Simulation summary

Q: What does r2SCAN meta-GGA give for the (0 1 0) Ba₂Ag₂O₅ surface (Pbam)?
A: The workfunction is 5.4 eV.

Q: What does r2SCAN meta-GGA give for the (0001) Mg₂Zn surface (P6₃/mmc)?
A: The workfunction is 3.9 eV.